First-principles data

SOGGA predicts that a neutral missing Hf atom in HfRuSb (No. 216) (24-atom cell) has a density of states within about 0.4 eV of the Fermi energy of 0.819 states/eV per atom.

HSE06 predicts that a neutral Sc-on-Zn antisite (site 1 of 3) in ScAu4Zn3 (P4/mmm) (32-atom cell) has a density of states within about 0.4 eV of the Fermi energy of 0.346 states/eV per atom.

AM05 gives Hf incorporated on the Ta sublattice in MgTaRu2 (No. 225) (25% Hf) (remark: doubtful: differences from other cells or methods may come from unequal k-meshes, smearings or other settings) a density of states within about 0.4 eV of the Fermi energy of 0.811 states/eV per atom.

vdW-DF3-opt2 predicts that Sb incorporated on the Ta sublattice in tantalum disilicide (TaSi2) (No. 153) (1 in 9) has a density of states within about 0.4 eV of the Fermi energy of 0.312 states/eV per atom.

WC predicts that BaSrMg5Ag5 (No. 47) has a density of states within about 0.4 eV of the Fermi energy of 0.508 states/eV per atom and a formation energy referenced to the Pmmm phases of Sr2Mg5Ag5 and Ba2Mg5Ag5 of 0.953 meV atom⁻¹.

vdW-DF3-opt1 gives L12 TiPd3 (No. 221) a density of states within about 0.4 eV of the Fermi energy of 0.859 states/eV per atom.

r²SCAN gives a neutral missing vanadium atom (14-fold site) in V4W3Cr (No. 123) (32-atom cell) a density of states within about 0.4 eV of the Fermi energy of 0.938 states/eV per atom.

HISS predicts that MgY8S4 (C2/m) has a density of states within about 0.4 eV of the Fermi energy of 0.546 states/eV per atom.

r²SCAN gives Zn substituting for Al (next to 6 Al, 2 Cu and 4 Mo) in Mo4NiCuAl10 (Pmmm) (1 in 20) a density of states within about 0.4 eV of the Fermi energy of 0.331 states/eV per atom, a spin polarization around the Fermi energy of -41.02 %, a cell spin magnetic moment of 1.981 Bohr magnetons and a maximum spin magnetic moment on a single atom of 0.685 Bohr magnetons.

PBEsol predicts that a neutral In vacancy (site 4 of 5) in Ag3In5 (Pmm2) (32-atom cell) has a density of states within about 0.4 eV of the Fermi energy of 0.384 states/eV per atom.

MS0 predicts that Ba2Au4AgGa3 (No. 115) has a density of states within about 0.4 eV of the Fermi energy of 0.476 states/eV per atom.

HSE06 predicts that Y5AgCu2 (I4/mcm) has a density of states within about 0.4 eV of the Fermi energy of 0.937 states/eV per atom.

PBEsol gives a neutral vanadium-on-Ti antisite (6-fold site) in Ti3VC2 (No. 194) (48-atom cell) (remark: doubtful: the cells may differ in a second way, such as a distortion that only some of them made, so their differences needn't come from the stated change) a density of states within about 0.4 eV of the Fermi energy of 0.721 states/eV per atom.

r²SCAN gives PdAuCu2In4Sn8 (No. 12) a density of states within about 0.4 eV of the Fermi energy of 0.434 states/eV per atom and a formation energy referenced to the P2/m phases of AuCuIn2Sn4 and PdCuIn2Sn4 of -0.219 meV atom⁻¹.

MS0 gives a neutral Rh-on-Sc antisite in Sc3RhIn3Sn2 (No. 157) (27-atom cell) a density of states within about 0.4 eV of the Fermi energy of 0.378 states/eV per atom.

PBEsol predicts that the neutral Au self-interstitial in Mg3Y3PdAuCu (No. 143) (27-atom cell) has a density of states within about 0.4 eV of the Fermi energy of 0.704 states/eV per atom.

rev-vdW-DF2 predicts that 4Hc-tantalum(IV) selenide has a density of states within about 0.4 eV of the Fermi energy of 0.679 states/eV per atom.

r²SCAN gives a neutral missing C atom (site 2 of 3) in Ti4VAl2C3 (No. 160) (40-atom cell) a density of states within about 0.4 eV of the Fermi energy of 0.436 states/eV per atom.

r²SCAN predicts that the neutral Ca self-interstitial in Ca5NbN4F2 (No. 38) (36-atom cell) has a density of states within about 0.4 eV of the Fermi energy of 0.116 states/eV per atom.

optB86b-vdW predicts that L12 VRh3 has a density of states within about 0.4 eV of the Fermi energy of 0.775 states/eV per atom.

MS-PBEl predicts that TiW3N4 (No. 44) has a density of states within about 0.4 eV of the Fermi energy of 0.380 states/eV per atom.

LDA predicts that Sn incorporated on the Si sublattice (site 6 of 7) in Si7C3Ge4 (No. 1) (1 in 14) has a density of states within about 0.4 eV of the Fermi energy of 0.088 states/eV per atom.

LDA predicts that CoPdNi4 (P4mm) has a density of states within about 0.4 eV of the Fermi energy of 1.480 states/eV per atom, a spin polarization around the Fermi energy of -59.30 % and a maximum spin magnetic moment on a single atom of 1.730 Bohr magnetons.

r²SCAN gives Hf substituting for Sc (next to 8 Ag) in Sc5RhAg4 (P4/mmm) (1 in 20) a density of states within about 0.4 eV of the Fermi energy of 0.784 states/eV per atom.

rev-vdW-DF2 predicts that Au incorporated on the Pt sublattice in PtPd2Ge4 (No. 166) (1 in 4) has a density of states within about 0.4 eV of the Fermi energy of 0.358 states/eV per atom.

r²SCAN gives a neutral Pt-on-Ge antisite in Zr2PtGe2 (No. 127) (30-atom cell) (remark: doubtful: the average over energy may be far from the value at the Fermi level itself, and can even change the other way) a density of states within about 0.4 eV of the Fermi energy of 0.420 states/eV per atom.

PBEsol gives Fe substituting for Co in CoNiSi4 (Pmmn) (1 in 4) a density of states within about 0.4 eV of the Fermi energy of 0.241 states/eV per atom.

r2SCAN-L gives MoCoNi2Si5 (No. 119) a density of states within about 0.4 eV of the Fermi energy of 0.441 states/eV per atom.

r2SCAN+rVV10 predicts that ZrCo4Ge6 (No. 121) has a density of states within about 0.4 eV of the Fermi energy of 0.521 states/eV per atom.

r2SCAN+SOC predicts that a neutral Sn vacancy in Hf5AlSn2 (C2/c) (32-atom cell) has a density of states within about 0.4 eV of the Fermi energy of 0.828 states/eV per atom.

r2SCAN+D3(BJ) gives 1T-chromium disulfide a density of states within about 0.4 eV of the Fermi energy of 0.875 states/eV per atom.

r2SCAN+SOC gives Ag substituting for Pd (site 1 of 4) in Pt3Pd7 (P-1) (1 in 21) a density of states within about 0.4 eV of the Fermi energy of 1.429 states/eV per atom.